PBEsol predicts that Al3Ga5Sb4As4 (#38) (ε_[100] = +3%, uniaxial) (remark: without LO-TO splitting) has a highest phonon wavenumber at q = 0 (without LO–TO splitting) of 331 cm^-1.
PBEsol gives Mg3HgS3Se (#160) (remark: without LO-TO splitting) a highest phonon wavenumber at q = 0 (without LO–TO splitting) of 378 cm^-1.
SevenNet-0+D3(BJ) (machine-learned potential) gives Zn2Cd2MgO5 (#160) ((10-10) biaxial strain, ε = +1%) (remark: without LO-TO splitting) a highest phonon wavenumber at q = 0 (without LO–TO splitting) of 566 cm^-1.
r²SCAN gives GeS2 (Fdd2) (+1.5% shear strain between [001] and [010]) (remark: without LO-TO splitting) a highest phonon wavenumber at q = 0 (without LO–TO splitting) of 434 cm^-1.
PBEsol predicts that InY2O (#166) (remark: without LO-TO splitting) has a highest phonon wavenumber at q = 0 (without LO–TO splitting) of 363 cm^-1.
PBEsol predicts that Bi2SrO6 (#162) (external pressure of 12 GPa) (remark: without LO-TO splitting) has a highest phonon wavenumber at q = 0 (without LO–TO splitting) of 624 cm^-1.
SOGGA11 predicts that ZrSiC2 (P3m1) (at 7.5 GPa) (remark: without LO-TO splitting) has a highest phonon wavenumber at q = 0 (without LO–TO splitting) of 814 cm^-1.
r²SCAN gives SnZnAg2S3Se (#1) (remark: without LO-TO splitting) a highest phonon wavenumber at q = 0 (without LO–TO splitting) of 335 cm^-1.